1. O vacancy with added NH near the interface of monoclinic HfO2(001) on amorphous SiO2, 0.7 Å into the monoclinic HfO2 from interface 1: TASK (remark: one site in one model; the passivant doesn't stay bonded at the defect; the defect moves or rebonds away from this site; the same calculation in HSE06 missed its lab check) Et − EV (+4/+3, m-HfO2) 0.75 eV